formula; space group; case; functional; remark; result
cesium ozonide (CsO₃); P2₁/c; (001) slab, 3.9-Å-thick slab; DFT-HSE06; doubtful: this k-mesh is coarse for a metal; ionization potential 4.31 eV
CsRb₃Gd₄Se₈; R3̄m; -; DFT-HSE06; -; total magnetic moment per atom 1.75 μB/atom
V3Ru; Fm-3m; (110) surface, 6.3 Å film; PET-OMAD-S (machine-learned potential); -; E_surf 2.94 J/m²
2H-CuGaO2; P63/mmc; Sn substituting for Ga, 1 in 8; DFT (LDA); doubtful: it includes the strain energy of another functional's geometry; substitutional energy 2.79 eV
NbNiSi₂; P4/nmm; -; WC; -; total magnetic moment per atom 0.01 μB/atom
Rh4Zn3Sb; I4/mmm; -; PET-OMAD-S (machine-learned potential); -; "shear modulus (VRH average) 73.89 GPa; Hill-averaged Young's modulus 195.2 GPa; C11 299.1 GPa; C12 100.6 GPa; C13 145.2 GPa; C33 256.9 GPa"
(112̄0)-oriented RuIr₃ surface; R3̄m; 6.7-Å-thick slab; DFT (LDA); -; work function φ 4.51 eV
BiGaSnTe; R3m; two-dimensional crystal, 2 layers thick; HSE06+D3(BJ); -; calculated bandgap energy 0.30 eV
MgInCl₃; Pm3̄m; neutral Cl-on-In antisite, supercell size: 40 atoms, reference: pure elements; DFT-PBEsol; doubtful: the cell's symmetry or starting geometry may have kept it from a lower structure; formation energy E_f 3.19 eV
Zr₂Ni₃; Cmce; -; DFT (LDA); doubtful: it includes the strain energy of another functional's geometry; formation energy -0.41 eV per atom
Sc₃InCr₂O₁₂; Amm2; -; LAK; -; effective mass of electrons 1.52 m0
Zr₈C₅N₃; R3̄m; -; GAM; -; DOS within ~0.4 eV of E_F 0.241 states/eV per atom
LiCd₂GaTe₄; I4̄2m; -; PET-MAD-S 1.6 (machine-learned potential); -; "C44 20.05 GPa; highest Gamma-point phonon wavenumber of the calculated cell 309.9 cm-1; Voigt-Reuss-Hill Poisson ratio ν_VRH 0.318; longitudinal sound speed in the polycrystalline material 3.140 km/s; S-wave velocity of the polycrystalline material 1.623 km/s; Debye temperature (elastic) 169.5 K"
In₂GaP₂As; Cm; -; DFT-HSE06; -; effective mass of electrons 0.08 m0
Sr₄Cr₃O₁₀; I4/mmm; S-on-O substitution (site 4 of 4), 10% S doping; DFT-HSE06; not the ground state; "total magnetization of the cell 6 μ_B; largest local magnetic moment (spin contribution) 1.813 μ_B"
MoSn3S4Te4; Cm; neutral Mo-on-Sn antisite (3-fold site), 24-atom cell, from the pure elements; DFT-r2SCAN; -; formation energy E_f -0.65 eV
BaCu2GaS4; I-42m; -; DFT-r2SCAN; -; DOS within ~0.2 eV of E_F 0.480 states/eV per atom
Y₃PtGa₃Sn₂; P6̄2m; -; MACE-MPA-0 (machine-learned potential); -; "C44 42.95 GPa; Voigt-Reuss-Hill Poisson ratio ν_VRH 0.328; longitudinal sound speed in the polycrystalline material 3.762 km/s; S-wave velocity of the polycrystalline material 1.902 km/s; Debye temperature (elastic) 224.4 K"
(112̄0)-oriented BaIrPdO₆ surface; P312; 7.8-Å-thick slab; DFT-HSE06; -; largest local magnetic moment (spin contribution) 0.727 μ_B
MgScPtCu; F-43m; Pd substituting for Pt, 1 in 8; optB88-vdW; -; DOS within ~0.4 eV of E_F 0.589 states/eV per atom
Co2N; Pnnm; (100) surface, 8.4 Å film; HISS; -; DOS within ~0.2 eV of E_F 0.233 states/eV per atom
MgHf2Zr2N5; Cm; -; DFT-r2SCAN; -; "calculated density 9.149 g/cm³; ⟨d_NN⟩ 2.224 angstrom; lattice constant a 10.10 angstrom; lattice parameter b 4.504 angstrom; lattice parameter c 7.144 angstrom; conventional-cell β 135.0 degrees"
Sc₂SbS; R3̄m; -; DFT-HSE06; doubtful: it includes the strain energy of another functional's geometry; formation energy -1.53 eV per atom
CoAg₂Al₂; I4mm; In-on-Al substitution (12-fold site), site fraction 1/10; DFT-HSE06; doubtful; substitutional energy 0.25 eV
Chevrel-phase Mo₆BiSe₈; -; -; DFT-r2SCAN; -; "lattice constant a 9.625 angstrom; lattice parameter c 11.87 angstrom"
(101)-oriented Fe₄CoAl surface; P4/mmm; 10.7-Å-thick slab; DFT-r2SCAN; -; "⟨d_NN⟩ 2.443 angstrom; z_max − z_min of the slab's atomic positions 10.01 angstrom; smallest interatomic separation 2.376 angstrom"
(101̄0)-oriented Hf₆AuAs₂ surface; P6̄2m; 19.3-Å-thick slab; DFT-HSE06; doubtful: it includes the strain energy of another functional's geometry; E_surf 1.74 J/m²
(010)-oriented Ca₂AuGe₂ surface; C2/m; 8.9-Å-thick slab; DFT-r2SCAN; -; "⟨d_NN⟩ 2.713 angstrom; z_max − z_min of the slab's atomic positions 7.064 angstrom; smallest interatomic separation 2.387 angstrom"
Ga₅AlP₄Sb₂; Pmm2; Si-on-Sb substitution, site fraction 1/8; DFT-HSE06; -; "calculated largest spacing between adjacent energy levels near the Fermi level 0.807 eV; calculated energy gap between occupied and unoccupied states 0.000 eV"
(101̄1)-oriented Co₃Ge₂ surface; R3̄m; 8.3-Å-thick slab; DFT-r2SCAN; doubtful; E_surf 1.37 J/m²
W₄Ta₇Mo₅; P4̄3m; -; MS-PBEl; -; formation energy -0.15 eV per atom
Sc₄BiAs₂; P2₁/m; Pb-on-Bi substitution, site fraction 1/4; DFT-r2SCAN; -; DOS within ~0.4 eV of E_F 0.586 states/eV per atom